First-principles data

Within r²SCAN+rVV10, alpha-CuAlCl4 is found to have a compression modulus of 19 GPa.